crystal, case, functional, remark, thermochemical onset at 0 K [eV]
gas-phase dissociative electron attachment e⁻ + W(O)Me → WMe⁻ + O, -, B2GP-PLYP-D3(BJ)//ωB97X-D3(BJ), not checked against measurements, 6.74
dissociative electron attachment to gas-phase Ti(NH₂)₃ forming NH₂⁻ and Ti(NH₂)₂, -, PBE0-D3(BJ)//ωB97X-D3(BJ), not checked against measurements, 3.45
the gas-phase dissociative ionization e⁻ + CH3CHF2 → CH3CHF + F⁺ + 2 e⁻, "parent molecule: 1,1-difluoroethane", CCSD(T)//ωB97X-D3(BJ), -, 22.50
gas-phase dissociative ionization e⁻ + TiCpCl2 → TiCl2 + Cp⁺ + 2 e⁻, -, r2SCAN-D4//ωB97X-D3(BJ), not checked against measurements, 12.24
gas-phase dissociative electron attachment e⁻ + EtCHO → CH2CHO⁻ + CH3, parent molecule: propanal, r2SCAN-D4//ωB97X-D3(BJ), not checked against measurements, 1.46
the gas-phase ion-pair formation e⁻ + TaH2Cl → TaHCl⁺ + H⁻ + e⁻, -, ωB97M-V//ωB97X-D3(BJ), not checked against measurements, 9.95
dissociative electron attachment to gas-phase LuOF yielding O⁻ and LuF, -, ωB97M-V//ωB97X-D3(BJ), not checked against measurements, 3.49
gas-phase dissociative electron attachment e⁻ + AsCl2(NEtMe) → AsCl2 + NEtMe⁻, -, PBE0-D3(BJ)//ωB97X-D3(BJ), not checked against measurements, 1.95
dissociative electron attachment to gas-phase ReO₂Cl₃ yielding ReO₂Cl₂⁻ + Cl, -, r2SCAN-D4//ωB97X-D3(BJ), not checked against measurements, -0.36
gas-phase ion-pair formation e⁻ + Mo(O)Me → MoMe⁺ + O⁻ + e⁻, -, B2GP-PLYP-D3(BJ)//ωB97X-D3(BJ), not checked against measurements, 12.11
dissociative electron attachment to gas-phase ScCl₂(NCO) yielding Cl⁻ and ScCl(NCO), -, B2GP-PLYP-D3(BJ)//ωB97X-D3(BJ), not checked against measurements, 1.89
the gas-phase ion-pair formation e⁻ + Bi(SH)3 → Bi(SH)2⁺ + SH⁻ + e⁻, -, PBE0-D3(BJ)//ωB97X-D3(BJ), not checked against measurements, 7.42
gas-phase electron-impact dissociative ionization e + CClI₃ → CI₃⁺ + Cl + 2e, -, CCSD(T)//ωB97X-D3(BJ), -, 10.21
the gas-phase dissociative ionization e⁻ + Ru(OAc) → Ru⁺ + OAc + 2 e⁻, -, CCSD(T)//ωB97X-D3(BJ), not checked against measurements; an atom's spin-orbit lowering may be too small, 10.91
electron-impact fragmentation of NbFCl₃ gas into the cation NbCl₃⁺ and the atomic anion F⁻, -, B2GP-PLYP-D3(BJ)//ωB97X-D3(BJ), not checked against measurements, 10.15
dissociative electron attachment to gas-phase ZnCl(NiPr₂) yielding Zn(NiPr₂)⁻ + Cl, -, B2GP-PLYP-D3(BJ)//ωB97X-D3(BJ), not checked against measurements, 3.38
gas-phase dissociative ionization e⁻ + Me2S2 → CH3SSCH2⁺ (rearranged) + H + 2 e⁻, parent molecule: dimethyl disulfide, CCSD(T)//ωB97X-D3(BJ), not checked against measurements, 10.85
gas-phase dissociative electron attachment e⁻ + MoO2(Me-amd)2 → MoO(Me-amd)2⁻ + O, "Me-amd: N,N'-dimethylacetamidinato", r2SCAN-D4//ωB97X-D3(BJ), not checked against measurements, 5.86
RhF₃ + F⁺ + 2e⁻ channel in the electron ionization of gas-phase RhF₄, -, r2SCAN-D4//ωB97X-D3(BJ), not checked against measurements, 20.86
the gas-phase dissociative ionization e⁻ + CuCl(OH) → Cu(OH) + Cl⁺ + 2 e⁻, -, ωB97M-V//ωB97X-D3(BJ), not checked against measurements; the double hybrid and the other functionals disagree, 16.09
the gas-phase dissociative ionization e⁻ + RuClBr → RuCl⁺ + Br + 2 e⁻, -, ωB97M-V//ωB97X-D3(BJ), not checked against measurements, 11.48
the gas-phase dissociative ionization e⁻ + MoOCl(OMe) → MoOCl⁺ + OCH3 + 2 e⁻, -, r2SCAN-D4//ωB97X-D3(BJ), not checked against measurements, 12.36
the gas-phase dissociative ionization e⁻ + PH2(NCO) → PH(NCO)⁺ + H + 2 e⁻, -, CCSD(T)//ωB97X-D3(BJ), not checked against measurements, 11.75
the gas-phase dissociative electron attachment e⁻ + Si(OH)(OMe)3 → Si(OH)(OMe)2⁻ + OCH3, -, r2SCAN-D4//ωB97X-D3(BJ), not checked against measurements, 3.76
"dissociative (e,2e) ionization of gas-phase Ga(SH)₃ to SH⁺ and neutral Ga(SH)₂", -, CCSD(T)//ωB97X-D3(BJ), not checked against measurements, 13.84
gas-phase dissociative electron attachment e⁻ + Si(SiMe3)Cl2 → SiCl2 + SiMe3⁻, -, r2SCAN-D4//ωB97X-D3(BJ), not checked against measurements, 1.24
gas-phase dissociative ionization e⁻ + SiHEt3 → SiHEt2 + C2H5⁺ + 2 e⁻, -, CCSD(T)//ωB97X-D3(BJ), not checked against measurements, 11.81
gas-phase dissociative ionization e⁻ + nOctSH → CH3CH2CH2CH2CH2CH2CH2CH2 + SH⁺ + 2 e⁻, parent molecule: 1-octanethiol, PBE0-D3(BJ)//ωB97X-D3(BJ), not checked against measurements, 13.46
electron-impact fragmentation of ScOBr gas into the cation ScBr⁺ and the atomic anion O⁻, -, CCSD(T)//ωB97X-D3(BJ), not checked against measurements; some of this molecule's thresholds have a large triples correction, 12.44
the gas-phase dissociative electron attachment e⁻ + WOCl4(NHMe2) → WOCl3(NHMe2) + Cl⁻, -, PBE0-D3(BJ)//ωB97X-D3(BJ), not checked against measurements, -1.18
"process e⁻ + Te(NCO)₂ → Te(NCO)⁻ + NCO (DEA, gas phase)", -, PBE0-D3(BJ)//ωB97X-D3(BJ), not checked against measurements, 0.09
the gas-phase dissociative electron attachment e⁻ + RuMe(CO)2 → Ru(CO)2 + CH3⁻, -, CCSD(T)//ωB97X-D3(BJ), not checked against measurements, 2.03